Compound & Case & Functional & Remark & log10(A / s⁻¹) for the reaction from the adsorbed state at 250 °C & Base-10 logarithm of the unimolecular rate constant from the adsorbed state in s⁻¹ at 250 °C \\
\hline
amorphous SiO2 with 4.1 OH per nm² & reaction [C4H12NSi]* + Mo(CO)6 → [C4H12NSi]Mo(CO)5* + CO at a full inhibitor layer of bis(dimethylamino)dimethylsilane (bound by SiMe2(NMe2)2 + H* → SiC4H12N* + C2H7N; 2.1 per nm²), less one molecule per cell,, 1.45 nm² cell, gas at 10 Pa & transition-state theory on r2SCAN+rVV10 & not checked against measurements; an unconfirmed saddle; one patch of a glass that a learned potential made; the reference layer relaxed to a lower form; the slab has a lower form; with estimated vibrations & 12.8 & -3.8 \\